When ZnBi2O6 in P42/mnm (+3% biaxial strain in the (001) plane) is calculated with DFT-PBE, the εzz (z normal to the (001) plane) is -2.055 %. We ran DFT-PBE on Fe2Si5 in P4/mmm (-1.5% biaxial strain in the (001) plane) and found that its εzz (z normal to the (001) plane) is 0.636 %. When FePt2Ni5 in P4/mmm (-0.75% biaxial strain in the (001) plane) is calculated with DFT-PBEsol, the εzz (z normal to the (001) plane) is 0.881 %. When Hf2TiSiO8 in I-4m2 (-1% biaxial strain in the (001) plane) is calculated with DFT (LDA), the εzz (z normal to the (001) plane) is 0.687 %.